Calculations on monoclinic AgK₃Rb₂Br₆ [C2/m, No. 12] with r2SCAN+rVV10 yield a rubidium electric field gradient (V_zz) of 1.35 ×10²¹ V/m², a η_Q(Rb) of 0.69, a magnitude of C_Q(Rb) of 4.35 MHz, a position of the highest-frequency peak in the rubidium NQR spectrum of 2.34 MHz, a silver electric field gradient (V_zz) of -4.82 ×10²¹ V/m² and a η_Q(Ag) of 0.20.